Task: estimate the HISS result for Mn_Rh in RhBiS2 (R-3m, no. 166) (25% Mn doping) (remark: doubtful).
Answer: total magnetization of the cell 3.904 μ_B

Q: What does DFT-PBEsol give for Sn_Bi in a sheet of MgBi2Te4 (1 of 8 replaced) (remark: doubtful: the moment doesn't fit the electron count, so bands are partly filled on this k-mesh)?
A: The total magnetization of the cell is 0.554 μ_B and the highest spin magnetic moment among all atomic sites is 0.074 μ_B.

Task: estimate the r2SCAN+D3(BJ)-ATM result for V_Rb^0 in Rb2PdF3Br (Amm2, no. 38) (28 atoms/cell).
Answer: total magnetization of the cell 1 μ_B and highest spin magnetic moment among all atomic sites 0.158 μ_B

Q: What does r2SCAN+rVV10 give for V_Ti^0 (site 2 of 3) in LiTi3O6 (R3, no. 146) (40 atoms/cell)?
A: The total magnetization of the cell is 0.000 μ_B and the highest spin magnetic moment among all atomic sites is 0.000 μ_B.

Q: What does DFT-r2SCAN give for a neutral Ti vacancy in cubic Rb2TiF6 (Fm-3m) (36-atom cell)?
A: The total magnetization of the cell is 2 μ_B and the highest spin magnetic moment among all atomic sites is 0.729 μ_B.

Task: estimate the DFT-PBEsol result for In_Sn in SnWO5 (C2, no. 5) (1 of 4 replaced).
Answer: total magnetization of the cell 0.933 μ_B and highest spin magnetic moment among all atomic sites 0.380 μ_B

Q: What does r2SCAN+rVV10 give for Cr_Co^0 in Mg2CrCo3S8 (R-3m, no. 166) (28 atoms/cell) (remark: not the ground state)?
A: The total magnetization of the cell is 9 μ_B and the highest spin magnetic moment among all atomic sites is 2.824 μ_B.

Task: estimate the r2SCAN+D3(BJ) result for V_Sr^0 (8-fold site) in Sr4HfO6 (R-3c, no. 167) (44 atoms/cell).
Answer: total magnetization of the cell 2 μ_B and highest spin magnetic moment among all atomic sites 0.464 μ_B

Q: What does DFT (LDA) give for Ga substituting for Nb in Li3NbO4 (I-43m) (1 in 4)?
A: The total magnetization of the cell is 2 μ_B and the highest spin magnetic moment among all atomic sites is 0.531 μ_B.

Q: What does DFT-r2SCAN give for Sc_Tl^0 (site 2 of 2) in ScTl2InBr6 (R3, no. 146) (30 atoms/cell) (remark: doubtful: the run may have ended in a false, metastable or unconverged electronic or spin state)?
A: The total magnetization of the cell is 2 μ_B and the highest spin magnetic moment among all atomic sites is 0.578 μ_B.

Q: What does DFT-PBEsol give for Se_Nb in rhombohedral LiNbO3 (R3c, no. 161) (1 of 8 replaced)?
A: The total magnetization of the cell is 0.926 μ_B and the highest spin magnetic moment among all atomic sites is 0.126 μ_B.

Q: What does HISS give for Sb_Pb in Cs2PbCrCl6 (I4/m, no. 87) (1 of 4 replaced)?
A: The total magnetization of the cell is 17 μ_B and the highest spin magnetic moment among all atomic sites is 3.740 μ_B.

Q: What does DFT-PBEsol give for Sr_La (site 1 of 2) in La4MnOSe6 (P63mc, no. 186) (1 of 8 replaced)?
A: The total magnetization of the cell is 9.002 μ_B and the highest spin magnetic moment among all atomic sites is 4.068 μ_B.

Task: estimate the DFT-r2SCAN result for Tl_Si^0 in Tl2MnSiSe4 (I-42m, no. 121) (32 atoms/cell) (remark: not the ground state).
Answer: total magnetization of the cell 19 μ_B and highest spin magnetic moment among all atomic sites 4.374 μ_B

Task: estimate the DFT-PBEsol result for H_O (site 5 of 5) in y-Y2Si2O7 (1 of 28 replaced).
Answer: total magnetization of the cell 1 μ_B and highest spin magnetic moment among all atomic sites 0.093 μ_B

Q: What does DFT-r2SCAN give for V_Ge^0 in half-Heusler TiPdGe (48 atoms/cell)?
A: The total magnetization of the cell is 2 μ_B and the highest spin magnetic moment among all atomic sites is 0.292 μ_B.